Computed values

tetragonal Sr2AlO4 [I4/mmm, #139] by r2SCAN meta-GGA => imaginary dielectric function ε_2 (interband only) at 0.5 eV 14, imaginary dielectric function ε_2 (interband only) at 0.75 eV 3.7, imaginary dielectric function ε_2 (interband only) at 1 eV 2.0, imaginary dielectric function ε_2 (interband only) at 1.25 eV 2.1, imaginary dielectric function ε_2 (interband only) at 1.5 eV 3.7, imaginary dielectric function ε_2 (interband only) at 2 eV 1.7
tetragonal Ta3Au4 [I4/mmm, #139] by r2SCAN meta-GGA => imaginary dielectric function ε_2 (interband only) at 3 eV 15, imaginary dielectric function ε_2 (interband only) at 5 eV 16
orthorhombic K3InAs2 [Ibam, #72] by r²SCAN+rVV10 => EFG V_zz (In) 0.56 ×10²¹ V/m², EFG asymmetry parameter η at the In site 0.81, magnitude of the In quadrupole coupling constant 10.5 MHz, highest In NQR frequency 1.65 MHz, EFG V_zz (As) -16.2 ×10²¹ V/m², EFG asymmetry parameter η at the As site 0.03
Ag2Zn(CO3)2 [R-3] by r2SCAN meta-GGA => average Bader volume per Ag atom 17.0 Å³, average Bader volume per Zn atom 8.6 Å³, average Bader volume per C atom 3.1 Å³, average Bader volume per O atom 12.2 Å³